DFT results

| Crystal | Case | Functional | Remark | E(TS) − E(separated reactants) [eV] | Reverse barrier from the adsorbed products [eV] |
|---|---|---|---|---|---|
| SiO2(101) (α-cristobalite, 4.9 F/nm²) | etch step (*O)SiF3 + HF(g) + HF(g) → *OH + HF(g) + SiF4(g) (HF breaking the last Si-O back bond, with a second HF as the proton's relay; once the site has reacted with 2 HF), computational cell spanning 1.63 nm² in the surface plane | HSE06-D3(BJ)//r²SCAN+rVV10 with a CCSD(T) cluster correction | r2SCAN+rVV10 missed its lab check on barriers | 0.77 | 1.40 |